| crystal | case | functional | remark | result |
|---|---|---|---|---|
| perovskite SrTiO<sub>3</sub>:Ba (1 Ba_Sr per 4 f.u.) | (111) film at -2% biaxial strain, space group Pm, pseudocubic axes a ≤ b ≤ c | DFT-PBEsol | not checked against measurements; for one orientation of the dopants | a-axis length 3.880 angstrom; unit cell parameter b 3.883 angstrom; c lattice parameter 3.883 angstrom; formula-unit volume 58.45 Å^3; avg. ∠M–X–M (X = anion linking MX₆ octahedra) 174.9 degrees; largest departure of a unit-cell angle from 90° 1.3 degrees |
| L12 Al3Lu(111) under a thin melt-quenched TiN layer | layer with 43 atoms nm⁻², mean of 2 structures, cell cross-section 120 Å² | PBEsol + Boltzmann transport | the same calculation in r2SCAN missed its lab check on pure metals; a learned potential made the layer; so thin a layer can crystallize, which makes the result depend on the cell | non-specularity 1 − p of electron scattering (0 if specular) 0.802; thickness-normalised excess resistivity Δρ·d for one surface of a thick film 16.99 μΩ cm nm |
| wurtzite AlN(0001) capacitor with shorted WSi<sub>2</sub>(110) electrodes | 8 cation planes thick, tetragonal WSi2 strained to fit the film, abrupt single-domain model, planes counted from the interface that the polarization points away from | r²SCAN+rVV10 | not checked against measurements; an electrode reconstructed | out-of-plane polar shift between the cation and anion sublattices at cation layer 7 0.59 angstrom; out-of-plane polar shift between the cation and anion sublattices at cation layer 8 0.62 angstrom |
| bond cleavage in gaseous SnH<sub>3</sub>Br⁻ yielding SnH<sub>3</sub>⁻ and a neutral Br atom | - | ωB97M-V//ωB97X-D3(BJ) | not checked against measurements | fragmentation energy at 0 K 2.18 eV |
| pseudomorphic Ag on single-layer WSe<sub>2</sub> | - | rev-vdW-DF2 | the same calculation in r2SCAN+rVV10 missed its lab check on wetting | layer 1 addition energy per atom, relative to the equilibrium bulk metal (negative: wets) 1.00 eV; per-atom energy of added monolayer 2 with the unstrained bulk metal as zero 0.23 eV; per-atom energy of added monolayer 3 with the unstrained bulk metal as zero 0.05 eV; difference in surface energy between the 1 ML-covered and clean substrate, film atoms referenced to the bulk metal 1.69 J/m2; monolayer binding energy per adatom, relative to atoms in vacuum, for the first ML (> 0 if bound) 1.77 eV |
| amorphous-phase InGaZnO<sub>4</sub> | In atom (bonded to 5 O and 1 H; to 5 O without the defect; 1.88 Å from the defect) at an O vacancy holding one H (charge -1; as H on metal; the missing O was bonded to 3 In; nearest metals In at 1.9 Å, In at 2.0 Å, In at 2.2 Å, Zn at 3.0 Å and In at 3.1 Å) | LAK on r²SCAN geometries | such values missed their lab check, which had only other elements; a learned potential made the glass; it may ionize in a larger cell; metals trap two of the electrons, and in HSE06 such forms are almost never as stable as charge +1 | ¹¹⁵In C_Q 154 MHz |
| transfer of one O atom from adsorbed CH<sub>3</sub>NC(CH<sub>3</sub>)(O)NCH<sub>3</sub> to the Cu(111) surface to leave adsorbed Me-amd | Me-amd: N,N'-dimethylacetamidinate | RPBE//rev-vdW-DF2 | - | E<sub>a</sub> from the adsorbed reactant 0.26 eV |
| CH<sub>2</sub>CNHC/Ru(0001) | - | rev-vdW-DF2 | - | shortest C-Ru distance (adsorbate C, surface Ru) 1.98 angstrom; shortest N-Ru distance (adsorbate N, surface Ru) 2.17 angstrom; d(C–N) in the adsorbate 1.43 angstrom; d(N–H) in the adsorbate 1.03 angstrom; adsorbate C–C bond length 1.44 angstrom; longest C–H bond in the adsorbed species 1.10 angstrom |
| (101) surface of α-cristobalite SiO<sub>2</sub> with 4.9 Q³ silanols/nm² | band of the Mo-O stretch of O bonded to Mo and Si (mixed with the Si-O stretch of O bonded to Mo and Si; one mode per cell) at the reacting site after the step O-MoCl4* + H2O → O-MoCl3(OH)* + HCl (earlier: MoCl5 binds at O-H and loses Cl as HCl), supercell cross-section 1.6 nm² | DFT-PBEsol | such values missed their lab check in r2SCAN+rVV10; the product may have lower forms | harmonic frequency 956 cm^-1 |
| gas-phase electron-impact dissociative ionization e + BCl(AsH<sub>3</sub>) → B(AsH<sub>3</sub>)⁺ + Cl + 2e | - | ωB97M-V//ωB97X-D3(BJ) | not checked against measurements; the neutral has a lower form | thermochemical threshold at 0 K 11.81 eV |
| CHCHCHC adsorbed on N/Ti-terminated TiN(100) | - | r²SCAN+rVV10//rev-vdW-DF2 | the same calculation in rev-vdW-DF2 missed its lab check | formation energy referenced to gas-phase CH<sub>4</sub> and H<sub>2</sub> 6.61 eV |
| free pair of neutral iodine and osmium atoms | head-on impact, CM-frame energies, lowest electronic state obtained | scalar-relativistic PBE0 | not checked against measurements; lacks spin-orbit coupling, which matters here | r<sub>min</sub> at 1 eV 1.981 angstrom; r<sub>min</sub> at 3 eV 1.904 angstrom; r<sub>min</sub> at 10 eV 1.746 angstrom; r<sub>min</sub> at 30 eV 1.539 angstrom; r<sub>min</sub> at 100 eV 1.270 angstrom |
| pristine Rh(111) | reacted Ta(NMe2)5 (split into C8H24N4Ta (on Rh) and C2H6N (on Rh)), areal coverage of 1.01 per square nanometer | r²SCAN on r²SCAN+rVV10 geometries | other products may be lower | WF after adsorption 3.16 eV |
| clean Si-Co-Si trilayer-terminated CoSi<sub>2</sub>(111) | F atom (in F5W; bonded to W, and to Si of the surface; one of 2 alike) of reacted WF6 (split into F5W (on Co and Si) and F (on Si)), areal coverage of 0.91 per square nanometer | r²SCAN on r²SCAN+rVV10 geometries | other products may be lower | initial-state Bader charge of F (no core hole) -0.84 e; net Bader charge of the core-ionized fluorine atom, core-hole charge included -0.11 e; screening electrons gained by the adsorbate with the core hole (Bader count, which overstates charge transfer) 0.48 |
| Sn_Ga-H complex near the a-Al<sub>2</sub>O<sub>3</sub>/a-InGa<sub>3</sub>Zn<sub>2</sub>O<sub>8</sub> interface | at a depth of 0.7 Å in amorphous InGa<sub>3</sub>Zn<sub>2</sub>O<sub>8</sub> from interface 1 | TASK | one site in one model; an unsure charge correction; the same calculation in HSE06 missed its lab check | ε(+2/0) − E<sub>VBM</sub>, a-InGa<sub>3</sub>Zn<sub>2</sub>O<sub>8</sub> 1.68 eV |
| a free-standing (0001) film of 2 cation layers cut from wurtzite (P63mc) ZnO | 2×2 cell, with 2 × (OH⁻ added on the positive face and H⁺ added on the negative face) per 36 Å² cell | r²SCAN+rVV10 | not checked against measurements | average bond length of 4-fold coordinated O at the positive polar surface 1.99 angstrom; avg. Bader charge of O (CN = 4, +P surface) -1.26 e; mean metal–OH distance for OH bonded to 3 metal atoms at the positive polar face 2.16 angstrom; mean Bader charge of μ_3-OH on the face at the positive end of the polarization -0.69 e |